DFT results

We ran PBEsol on YZnAsO (space group #166) and found that its harmonic average of the effective mass of holes over crystal directions is 0.286 mₑ. We ran PBEsol+SOC on NaMnCl3 (space group R-3) (-3% biaxial strain in the (11-20) plane) and found that its net magnetization is 1.00 Bohr magnetons per atom. We ran r2SCAN on Sr2HfSnO6 (space group #12) and found that its harmonic average of the effective mass of holes over crystal directions is 2.057 mₑ. We ran HSE12s on GaSb (gallium antimonide) (space group #166) (-2% uniaxial deformation along [0001]) and found that its theoretical Eg is 0.53 eV. As measured, unstrained GaSb (F-43m) has a band gap of 0.73 eV (298 K).